Computed values

At the PET-OMat-S+D3(BJ) (machine-learned potential) level, CdAlInTe₄ (space group I4̄) shows an arithmetic mean of the Voigt and Reuss shear moduli of 16.84 GPa, a Hill Young's modulus EH of 42.84 GPa, an elastic stiffness constant C11 of 44.55 GPa, an elastic stiffness constant C12 of 25.38 GPa, an elastic stiffness constant C13 of 24.54 GPa and an elastic stiffness constant C33 of 43.35 GPa.